Calculated properties

## Hf4InC2As (P-6m2), (11-20) surface, 5.0 Å film
LDA results
electronic density of states near the Fermi level (within about 0.2 eV): 0.607 states/eV per atom

## Rb$_3$BiF$_6$ (R3)
DD-RSH-CAM results
calculated maximum bandgap in the neighbourhood of the Fermi energy: 9.378 eV
calculated ε(lowest unoccupied) − ε(highest occupied): 9.378 eV

## BeCd$_3$Te$_2$Se$_2$ (Cmm2)
PET-MAD-S 1.6 (machine-learned potential) results
heat of formation: -0.64 eV atom⁻¹

## Hf3S2Se3Te (Cm), neutral Te-on-S antisite (site 2 of 2), 27-atom cell
rVV10 results
electronic density of states near the Fermi level (within about 0.4 eV): 0.153 states/eV per atom